First-principles data

Al2 Mg2 S3 Te2 (C2, #5); r2SCAN+rVV10; net magnetic moment μ: 0.0 μ_B/atom
LiBeCl3 (C2221); r2SCAN0; net magnetic moment μ: 0.0 μ_B/atom
BaAl2S4 (I-4); DFT-PBE; net magnetic moment μ: 0.0 μ_B/atom
Co3FeS8 (R-3); DFT-r2SCAN; net magnetic moment μ: 0.2 μ_B/atom
As2 Ba2 Co1 (C2/m, #12); r2SCAN+rVV10; net magnetic moment μ: 0.0 μ_B/atom
Sc2ZrAs2Se2 (R-3m); r2SCAN+rVV10; net magnetic moment μ: 0.0 μ_B/atom
LaTiN2F (Cc); r2SCANh; net magnetic moment μ: 0.0 μ_B/atom
YAsS (P4/nmm); DFT-PBE; net magnetic moment μ: 0.0 μ_B/atom
Ca6MgNiSn (Immm); DFT-r2SCAN; net magnetic moment μ: 0.0 μ_B/atom
Na2Mn(CO3)2 (R-3m); r2SCAN+U; net magnetic moment μ: 0.0 μ_B/atom
Cs2 F6 V1 (Cmcm, #63); r2SCAN+U (remark: the magnetic order is undecided); net magnetic moment μ: 0.1 μ_B/atom
LaMgPt (P-62m); DFT-r2SCAN; net magnetic moment μ: 0.0 μ_B/atom
Br2 Ge1 La2 (R$\bar{3}$m, #166); r2SCAN+D4; net magnetic moment μ: 0.0 μ_B/atom
Bi1 Mn1 Na1 (P4/nmm, #129); r2SCAN+rVV10; net magnetic moment μ: 0.0 μ_B/atom
H6 Ru1 Sr2 (Fm$\bar{3}$m, #225); DFT-r2SCAN; net magnetic moment μ: 0.0 μ_B/atom
CuCoF6 (I4/m); r2SCAN+U; net magnetic moment μ: 0.2 μ_B/atom
Co7 Ir1 (Fm$\bar{3}$m, #225); DFT-r2SCAN; net magnetic moment μ: 1.8 μ_B/atom
I5 Mn1 W1 (C222$_{1}$, #20); r2SCAN+U+rVV10; net magnetic moment μ: 0.0 μ_B/atom
Ga1 O4 Os1 (P$\bar{4}$2$_{1}$m, #113); DFT-r2SCAN; net magnetic moment μ: 0.0 μ_B/atom
Pd2AuHg (Fm-3m); DFT-PBE; net magnetic moment μ: 0.0 μ_B/atom
CaAu2GaAs (I4mm); DFT-r2SCAN; net magnetic moment μ: 0.0 μ_B/atom
Ca1 Ga1 N2 Na1 (Ima2, #46); r2SCAN+rVV10; net magnetic moment μ: 0.0 μ_B/atom
Mn1 Pa2 Si5 (Amm2, #38); DFT-r2SCAN; net magnetic moment μ: 0.0 μ_B/atom
uranyl dibromide (C2/m, #12); r2SCAN+U; net magnetic moment μ: 0.0 μ_B/atom
high-temperature hexagonal caesium copper trichloride; DFT-PBE; net magnetic moment μ: 0.2 μ_B/atom
strontium perchlorate (P$\bar{1}$, #2); DFT-r2SCAN; net magnetic moment μ: 0.0 μ_B/atom
Ga1 Gd1 O12 Rb2 Si4 (C2/c, #15); DFT-r2SCAN (remark: the magnetic order is undecided); net magnetic moment μ: 0.0 μ_B/atom
Ag1 Cu1 I2 (I$\bar{4}$2d, #122); r2SCAN+rVV10; net magnetic moment μ: 0.0 μ_B/atom
SrNiMnO4 (P21/m); DFT-r2SCAN; net magnetic moment μ: 0.1 μ_B/atom
Ba1 Mg1 O6 Ti2 (P$\bar{3}$1m, #162); DFT-r2SCAN; net magnetic moment μ: 0.0 μ_B/atom
Cl2 Cr1 Na1 (P2/c, #13); r2SCAN+rVV10; net magnetic moment μ: 0.0 μ_B/atom
Be1 Hf1 Ir1 (Pnma, #62); DFT-PBE; net magnetic moment μ: 0.0 μ_B/atom